Computed values

Compound; Symmetry; System; Theory; Remark; Result
Zn3Hg3S2Se4; P3m1, trigonal; -; r2SCAN; -; cell volume per atom 25.0 Å³/atom
Ti2Ru5 intermetallic; R-3m, rhombohedral; -; HSE06; -; E_form -0.05 eV atom⁻¹
Ba2RuPbS6 (barium ruthenium lead sulfide); P4/mmm, tetragonal; under 1 GPa pressure; mBEEF; -; "DOS within ~0.2 eV of EF 0.394 states/eV per atom; maximum site-projected spin moment 2.007 μB"
Ta3NbW2C3; P3m1; P3m1 order with 0% unlike pairs; mBEEF; -; DOS within ~0.4 eV of EF 0.349 states/eV per atom
post-aragonite calcium carbonate; Pmmn, orthorhombic; -; RS-DDH; -; calculated minimum vertical band gap 7.804 eV
PtBaTeS6; P-31m, trigonal; -; PET-OMat-S (machine-learned potential); -; E_form -0.36 eV atom⁻¹
CdHg2Zn2S5 (cadmium mercury zinc sulfide); C2221, orthorhombic; with the lattice vectors of MgHg2Zn2S5; PBEsol; -; average electron effective mass 0.08 m_e
WFe2Ni intermetallic; P4/mmm, tetragonal; -; PBEsol; -; cell volume per atom 11.4 Å³/atom
LaMnTiSn2 intermetallic; I-4m2, tetragonal; -; PBEsol+DMFT; -; "largest persistent d-electron local moment in the paramagnet 3.135 μB; max. d-shell μ_inst 3.392 μB"
Mg2HgZnS4 (magnesium mercury zinc sulfide); I-42m, tetragonal; +1.5% shear, axes [100] and [001]; GLLB-SC; -; average electron effective mass 0.24 m_e
SrPtCuGa2; P4/nmm; +1.5% biaxial strain in the (001) plane, other dimensions held; r2SCAN; doubtful; DOS within ~0.2 eV of EF 0.458 states/eV per atom
ordered InP0.4Sb0.6; Imm2, orthorhombic; -; PET-OMAD-S (machine-learned potential); -; cell volume per atom 30.5 Å³/atom
IrPTe; P21/c, monoclinic; -; LDA; -; directionally averaged hole effective mass (harmonic mean) 0.349 m_e
NbO2; I41/amd; -1.5% biaxial strain in the (001) plane; AM05; -; DOS within ~0.2 eV of EF 0.228 states/eV per atom
MgNa2GeS4; I-42m, tetragonal; -; PBEsol; -; calculated E_gap 2.42 eV
Na2PbGeO4; I222, orthorhombic; -; SCAN0; -; calculated minimum vertical band gap 5.294 eV